First-principles data

underdense amorphous InGaZnO4 of density 4.75 g/cm³, random O atom, without defects
functional: r²SCAN with a full core hole
remark: such values missed their lab check; a learned potential made the glass
photon energy at which the O K-edge absorption cross-section rises to 0.25 Mb (mean of 32 sites, 1 eV broadening, calibrated on the experimental ZnO peak): 531.84 eV
lowest site-resolved O K-edge NEXAFS onset (32 sites, threshold of 0.25 Mb, spectra broadened by 1 eV and calibrated to the experimental peak of ZnO): 531.14 eV
max E_onset of the O K edge (32 sites, σ_abs = 0.25 Mb, broadening 1 eV, aligned to exp. ZnO peak): 532.73 eV
1σ spread in the O K-edge onset energy across 32 sites: 0.46 eV
O K-edge XANES onset at 0.25 Mb (mean of the 4 sites with 2 Ga and 1 Zn nearest neighbours, broadened by 1 eV, energy scale aligned to the measured ZnO peak): 532.45 eV
O K-edge XANES onset at 0.25 Mb (mean of the 5 sites with 2 In and 1 Ga nearest neighbours, broadened by 1 eV, energy scale aligned to the measured ZnO peak): 531.61 eV